DFT results

formula & space group & functional & remark & result \\
\hline
MnFe4 & I4/mmm, #139 & MEAM (force field) & doubtful: it relaxed to a cell whose proportions differ from the given one's by over 8% & stiffness matrix element C44 68.84 GPa; Poisson's ratio (Voigt–Reuss–Hill average) 0.384; polycrystalline longitudinal elastic wave velocity vl 5.315 km s⁻¹; aggregate shear-wave velocity VS 2.309 km s⁻¹; Debye temperature (elastic) 340.1 K \\
LiAg2 & P-62m & MACE-MPA-0 (machine-learned potential) & - & stiffness matrix element C44 17.77 GPa \\